According to PBEsol on HSE06 geometries, substitutional Zn (ZnSi) in silicon-I (charge 0, spin 1, about C3v symmetry, nucleus: Si with 1 Zn at 2.34 Å and 3 Si at 2.34 Å, 2.34 Å from the atom with the most spin) (remark: the ground state is unsure; sensitive to the k-mesh; rough, as it's sensitive to the k-mesh; the isotropic part lacks core polarization) has a Si-29 contact hyperfine constant of 5.59 MHz and an axial component b of the ²⁹Si hyperfine tensor (A∥ = a + 2b) of 0.69 MHz.
According to PBEsol on HSE06 geometries, a B interstitial (B_i) in 4H-silicon carbide (4H polytype, charge +2, spin 1/2, about C3v symmetry, nucleus: Si with 4 C at 1.87 to 2.02 Å, 3.67 Å from the atom with the most spin, mean of 3 alike) (remark: the isotropic part lacks core polarization) has a Si-29 contact hyperfine constant of -24.1 MHz and an axial component b of the ²⁹Si hyperfine tensor (A∥ = a + 2b) of -2.37 MHz.